DFT results

crystal & symmetry & case & method & remark & result \\
\hline
rhombohedral Ca$_{2}$BiSb(11$\bar{2}$0) slab & R3m & 9.8 Å thick film & HSE06 & - & ionisation energy 4.06 eV \\
monoclinic Al$_{2}$InGaN$_{4}$ & Cm & - & PBEsol+D3(BJ) & doubtful: it includes the strain energy of another functional's geometry & enthalpy of mixing ΔH$_{mix}$ from the P3m1 end members AlGaN$_{2}$ and AlInN$_{2}$ 2.832 meV per atom \\
Y3AuZn2 & P4/mmm & - & PET-OMat-S (machine-learned potential) & - & elastic stiffness coefficient c$_{44}$ 38.70 GPa; polycrystalline Poisson's ratio ν (Hill average) 0.280; polycrystalline longitudinal sound velocity 3.869 km s⁻¹; transverse sound velocity v$_{t}$ of the polycrystalline aggregate 2.137 km s⁻¹; Debye temperature derived from elastic moduli 249.3 K \\
rhombohedral Mo$_{2}$C(11$\bar{2}$0) slab & R$\bar{3}$m & 10.4 Å thick film & HSE06 & - & DOS within ~0.2 eV of E$_{F}$ 0.577 states/eV per atom \\
monoclinic La$_{2}$YScO$_{6}$ & Pm & neutral vacant lanthanum site (site 2 of 2), 30-atom simulation cell & PBEsol & - & M$_{tot}$ per cell 1 μB; max. atomic spin moment m$_{s}$ 0.469 μB \\
Sr2GeO4 & Fddd & - & r2SCAN+D3(BJ)-ATM & - & theoretical smallest direct gap 4.323 eV \\
cubic Cs$_{2}$KCrBr$_{6}$ & Fm$\bar{3}$m & neutral fluorine interstitial, 30-atom simulation cell & DD-RSH-CAM & - & theoretical electronic gap between occupied and empty levels 2.921 eV; M$_{tot}$ per cell 8 μB; max. atomic spin moment m$_{s}$ 3.035 μB \\
tetragonal Ca$_{2}$MgZnN & P4/mmm & - & HSE06 & - & DOS within ~0.4 eV of E$_{F}$ 0.462 states/eV per atom; shear modulus (VRH average) 36.13 GPa; Hill-averaged Young's modulus 88.94 GPa; highest phonon frequency at q = 0 for the cell used in the calculation 491.6 cm^-1; polycrystalline Poisson's ratio ν (Hill average) 0.231; polycrystalline longitudinal sound velocity 5.917 km s⁻¹ \\
orthorhombic RuPN & Pmn2$_{1}$ & - & WC & doubtful: it includes the strain energy of another functional's geometry & enthalpy of mixing ΔH$_{mix}$ from the Pnnm end members RuN$_{2}$ and RuP$_{2}$ -40.92 meV per atom \\
Ir$_{4}$Co & - & thin film exposing the (0001) face, roughly 11 Å in thickness, a {111} face of the cubic parent, outermost iridium substituted with platinum & PBEsol & - & net magnetic moment μ 0.27 μ_B/atom \\
monoclinic HfZrS$_{2}$Se$_{2}$ & C2/m & two-dimensional structure, 3-layer & HSE06+D3(BJ) & - & theoretical bandgap energy 1.41 eV \\
ThCr2Si2-type SrRh$_{2}$As$_{2}$(101) slab & - & 19.1 Å thick film & HISS & - & work function φ 4.46 eV \\
HfTi2O6 & P1 & neutral O vacancy (site 1 of 6), 36-atom cell & HSE06 & doubtful: two programs disagree under PBEsol & theoretical electronic gap between occupied and empty levels 1.808 eV; M$_{tot}$ per cell 2 μB \\
H2NiC2N4 & Pnnm & Ga substituting for Ni, 1 in 4 & r2SCAN & - & theoretical largest energy gap near the Fermi level 1.595 eV; theoretical electronic gap between occupied and empty levels 0.000 eV \\
hexagonal Mg$_{3}$Zr$_{4}$(0001) slab & P6$_{3}$/m & 9.9 Å thick film & HSE06 & - & DOS within ~0.2 eV of E$_{F}$ 0.782 states/eV per atom \\
hexagonal Sr$_{2}$Pt$_{3}$Zn$_{6}$(10$\bar{1}$0) slab & P$\bar{6}$2m & 6.7 Å thick film & HSE06 & - & theoretical bandgap energy 0.00 eV \\
trigonal CdHgSeTe & P3m1 & neutral mercury antisite on the tellurium site (next to 3 Cd and 1 Hg), relative to the pure elements, supercell of 32 atoms & HSE06 & doubtful: it includes the strain energy of another functional's geometry & E$_{f}$ 2.38 eV \\
orthorhombic Sc$_{2}$Ni$_{5}$Cu$_{5}$ & Pmmm & neutral vacant scandium site (next to 10 Cu and 8 Ni), 24-atom simulation cell & r2SCAN+rVV10 & - & DOS within ~0.4 eV of E$_{F}$ 0.729 states/eV per atom \\
hexagonal ScVB$_{4}$(11$\bar{2}$0) slab & P6/mmm & 7.6 Å thick film & r2SCAN & - & DOS within ~0.2 eV of E$_{F}$ 0.394 states/eV per atom \\
orthorhombic CaRhZn(010) slab & Pnma & 8.7 Å thick film & LDA & - & work function φ 2.98 eV \\
antifluorite Mg2Ge & Fm-3m & P substituting for Mg, 1 in 16 & GAM & - & theoretical electronic gap between occupied and empty levels 0.000 eV \\
Sc2PtPd & P4/mmm & neutral Pd-on-Pt antisite, 32-atom cell, from the pure elements & optB88-vdW & doubtful: it includes the strain energy of another functional's geometry & E$_{f}$ 0.71 eV \\
Ca2ZnSn & P4/mmm & neutral Ca interstitial, 32-atom cell & rev-vdW-DF2 & doubtful & DOS within ~0.4 eV of E$_{F}$ 0.494 states/eV per atom \\
rhombohedral SnGe$_{14}$Si & R3m & neutral hydrogen interstitial, 48-atom simulation cell & r2SCAN & doubtful & M$_{tot}$ per cell 0.491 μB; max. atomic spin moment m$_{s}$ 0.021 μB \\
tetragonal Rh$_{3}$Co$_{5}$ & I$\bar{4}$m2 & - & r2SCAN & - & net magnetic moment μ 1.63 μ_B/atom \\
trigonal InAl$_{2}$PAs$_{2}$ & P3m1 & - & r2SCAN & - & unit cell dimension a 4.052 Å; c-axis length 20.09 Å \\
monoclinic Sn$_{2}$SSe$_{3}$ & Cm & - & HSE06+D3 & - & theoretical bandgap energy 1.54 eV \\
Ca2HfO4 & Pbam & (100) surface, 8.5 Å film & vdW-DF-C09 & - & E$_{surf}$ 1.83 J m-2 \\
BaCa2Au2 & I4/mmm & Cd substituting for Au, 1 in 10 & r2SCAN+SOC & doubtful: it includes the strain energy of another functional's geometry & substitutional energy 1.20 eV \\
orthorhombic Hf$_{9}$BiSi$_{5}$ & Cmmm & two dopants in close proximity & HSE06 & - & DOS within ~0.4 eV of E$_{F}$ 0.446 states/eV per atom \\
hexagonal Co$_{12}$NiPd$_{3}$ & P$\bar{6}$m2 & - & PBEsol & - & formation enthalpy 0.07 eV per atom \\
orthorhombic Au$_{2}$CuAgIn$_{4}$Te$_{8}$ & Amm2 & - & r2SCAN+D3(BJ) & doubtful: it includes the strain energy of another functional's geometry & formation enthalpy -0.29 eV per atom \\